DFT results

Calculations on Li2TaNbO6 in Pmm2, no. 25 (+1.2% [010]/[001] shear strain) with PBE yield a nearest-neighbor distance averaged over all atoms of 1.938 angstrom, a min. Nb–1NN distance of 1.790 angstrom and a maximum first-shell bond length around niobium of 2.002 angstrom.

With PBEsol, we obtain for GaAlO3 in Pmn2_1, no. 31 (ε_biax = +1% in the (001) plane, all other strains zero) a nearest-neighbor distance averaged over all atoms of 1.745 angstrom, a min. Al–1NN distance of 1.682 angstrom and a maximum first-shell bond length around aluminum of 1.813 angstrom.

Calculations on Hf2S2SeTe in P3m1 (on the lattice of Mo2S2SeTe) with r2SCAN+D3(BJ) yield a nearest-neighbor distance averaged over all atoms of 2.555 angstrom and an avg. NN distance at the Hf site (6 neighbors) of 2.607 angstrom.

Calculations on an atomically thin sheet of NbWTe4 with PBEsol yield a nearest-neighbor distance averaged over all atoms of 2.724 angstrom, a thickness t measured between outermost atomic centres of 3.830 angstrom, a lattice constant a of 3.526 angstrom, a lattice parameter b of 6.112 angstrom and an avg. NN distance at the Nb site (6 neighbors) of 2.773 angstrom.

Calculations on GeSnSSe in R3m (+2% biaxial strain in the (0001) plane, other dimensions held) with PBEsol yield a nearest-neighbor distance averaged over all atoms of 2.744 angstrom, a min. Ge–1NN distance of 2.724 angstrom and a maximum first-shell bond length around germanium of 2.898 angstrom.

Calculations on CaSrTi2O6 in P4/mmm, no. 123 (with the lattice vectors of CaSrSn2O6) with r2SCAN yield a nearest-neighbor distance averaged over all atoms of 2.180 angstrom and an avg. NN distance at the Ti site (6 neighbors) of 2.023 angstrom.

Calculations on Li2TaVO6 in R3, no. 146 (with the lattice vectors of Li2TaNbO6) with PBEsol yield a nearest-neighbor distance averaged over all atoms of 1.864 angstrom and an avg. NN distance at the V site (6 neighbors) of 1.928 angstrom.

With PBE, we obtain for CdZn7S8 in P3m1, no. 156 (+1.8% [0001]/[1-100] shear strain) a nearest-neighbor distance averaged over all atoms of 2.365 angstrom, a min. Cd–1NN distance of 2.493 angstrom and a maximum first-shell bond length around cadmium of 2.549 angstrom.

Calculations on SnSiO4 in C222_1, no. 20 (with the lattice vectors of GeSiO4) with PBE yield a nearest-neighbor distance averaged over all atoms of 1.699 angstrom and an avg. NN distance at the Sn site (4 neighbors) of 1.952 angstrom.

With LDA, we obtain for Ga4P3As in P-4m2, no. 115 (ε_biax = -2.4% in the (001) plane, all other strains zero) a nearest-neighbor distance averaged over all atoms of 2.314 angstrom, a min. Ga–1NN distance of 2.306 angstrom and a maximum first-shell bond length around gallium of 2.367 angstrom.

Calculations on Ba2YTaO6 in P4/mmm (on the lattice of Ba2YBiO6) with PBEsol yield a nearest-neighbor distance averaged over all atoms of 2.242 angstrom and an avg. NN distance at the Ta site (6 neighbors) of 2.039 angstrom.

With PBE+D3(BJ), we obtain for Al3Ga3N4As2 in Amm2, no. 38 (with the lattice vectors of Al3Ga3N4P2) a nearest-neighbor distance averaged over all atoms of 2.006 angstrom and an avg. NN distance at the As site (5 neighbors) of 2.487 angstrom.

With PBE, we obtain for Li3Co4O4F3 in I4/mmm, no. 139 (ε_biax = +2% in the (001) plane, all other strains zero) a nearest-neighbor distance averaged over all atoms of 2.037 angstrom, a min. Co–1NN distance of 2.048 angstrom and a maximum first-shell bond length around cobalt of 2.293 angstrom.

With r2SCAN, we obtain for Pb2ZrTiO6 in Imm2 (remark: doubtful: the cell's symmetry or starting geometry may have kept it from a lower structure) a nearest-neighbor distance averaged over all atoms of 2.039 angstrom, a min. O–1NN distance of 1.873 angstrom and a maximum first-shell bond length around oxygen of 2.123 angstrom.

Calculations on CrN in P-6m2, no. 187 (with the lattice vectors of WN) with PBE yield a nearest-neighbor distance averaged over all atoms of 2.205 angstrom and an avg. NN distance at the Cr site (6 neighbors) of 2.205 angstrom.

Calculations on TiMo2PtS8 in P3m1, no. 156 (ε_biax = +2% in the (0001) plane, all other strains zero) with PBE+D3(BJ) yield a nearest-neighbor distance averaged over all atoms of 2.421 angstrom, a min. Pt–1NN distance of 2.354 angstrom and a maximum first-shell bond length around platinum of 2.485 angstrom.

Calculations on Mg2SiGeO6 in Cm, no. 8 (+2.25% [010]/[100] shear strain) with PBEsol yield a nearest-neighbor distance averaged over all atoms of 1.815 angstrom, a min. Si–1NN distance of 1.634 angstrom and a maximum first-shell bond length around silicon of 1.634 angstrom.

With PBE, we obtain for a sheet of SnSb2S2Te2 (+1% biaxial strain in its plane) a nearest-neighbor distance averaged over all atoms of 2.903 angstrom, a thickness t measured between outermost atomic centres of 10.25 angstrom, a min. Sn–1NN distance of 2.948 angstrom and a maximum first-shell bond length around tin of 3.268 angstrom.

Calculations on tetragonal PbTiO3 in P4mm (+2.4% biaxial strain in the (100) plane, other dimensions held) with PBE yield a nearest-neighbor distance averaged over all atoms of 1.993 angstrom, a min. Pb–1NN distance of 2.475 angstrom and a maximum first-shell bond length around lead of 2.490 angstrom.

Calculations on VCoSi in F-43m, no. 216 (+3% axial strain along [001] at fixed cross-section) with PBE yield a nearest-neighbor distance averaged over all atoms of 2.369 angstrom, a min. Co–1NN distance of 2.369 angstrom and a maximum first-shell bond length around cobalt of 2.369 angstrom.

With PBE, we obtain for a sheet of NbMoS3Se (+1.5% uniaxial strain along a shortest lattice vector, other dimensions held) a nearest-neighbor distance averaged over all atoms of 2.454 angstrom, a thickness t measured between outermost atomic centres of 3.251 angstrom, a min. Nb–1NN distance of 2.468 angstrom and a maximum first-shell bond length around niobium of 2.622 angstrom.

Calculations on W4Se5Te3 in Cm, no. 8 (ε_biax = +1.6% in the (100) plane, all other strains zero) with PBE+D3(BJ) yield a nearest-neighbor distance averaged over all atoms of 2.594 angstrom, a min. Se–1NN distance of 2.536 angstrom and a maximum first-shell bond length around selenium of 2.565 angstrom.

Calculations on CsPbBr3 in Pm-3m, no. 221 (with the lattice vectors of CsPbCl3) with r2SCAN yield a nearest-neighbor distance averaged over all atoms of 3.073 angstrom and an avg. NN distance at the Br site (2 neighbors) of 2.838 angstrom.

With PBEsol, we obtain for Ce2YScO6 in P3m1 (+3% shear strain between [0001] and [1-100]) a nearest-neighbor distance averaged over all atoms of 2.223 angstrom, a min. O–1NN distance of 2.020 angstrom and a maximum first-shell bond length around oxygen of 3.043 angstrom.

Calculations on Cs2Rb2Cl3Br in P4mm (+1.6% biaxial strain in the (100) plane, other dimensions held) with PBE yield a nearest-neighbor distance averaged over all atoms of 3.587 angstrom, a min. Cl–1NN distance of 3.543 angstrom and a maximum first-shell bond length around chlorine of 4.395 angstrom.

With PBE, we obtain for Cs2Sc2SO3 in R-3m (on the lattice of Cs2Al2SO3) a nearest-neighbor distance averaged over all atoms of 2.265 angstrom and an avg. NN distance at the Sc site (3 neighbors) of 1.794 angstrom.

Calculations on Sn2MgO3 in P4/nmm, no. 129 (ε_biax = -2.25% in the (001) plane, all other strains zero) with rev-vdW-DF2 yield a nearest-neighbor distance averaged over all atoms of 2.137 angstrom, a min. Mg–1NN distance of 1.931 angstrom and a maximum first-shell bond length around magnesium of 1.931 angstrom.

With PBE+D3(BJ), we obtain for NbSeTe in P-6m2, no. 187 (with the lattice vectors of ReSeTe) a nearest-neighbor distance averaged over all atoms of 2.676 angstrom and an avg. NN distance at the Nb site (6 neighbors) of 2.676 angstrom.

With PBEsol, we obtain for BAlAsBi in P3m1 (on the lattice of BAlAsSb) a nearest-neighbor distance averaged over all atoms of 2.299 angstrom and an avg. NN distance at the Bi site (4 neighbors) of 2.541 angstrom.

Calculations on Nd2NiO4 in I4/mmm (+2% biaxial strain in the (110) plane, other dimensions held) with PBEsol yield a nearest-neighbor distance averaged over all atoms of 2.145 angstrom, a min. Ni–1NN distance of 1.933 angstrom and a maximum first-shell bond length around nickel of 1.933 angstrom.

With PBE, we obtain for rock-salt CaO in Fm-3m, no. 225 (ε_biax = +3% in the (001) plane, all other strains zero) a nearest-neighbor distance averaged over all atoms of 2.420 angstrom, a min. Ca–1NN distance of 2.420 angstrom and a maximum first-shell bond length around calcium of 2.492 angstrom.

Calculations on an atomically thin sheet of MnCl2 with PBE yield a nearest-neighbor distance averaged over all atoms of 2.551 angstrom, a thickness t measured between outermost atomic centres of 2.776 angstrom, a lattice constant a of 3.706 angstrom and an avg. NN distance at the Mn site (6 neighbors) of 2.551 angstrom.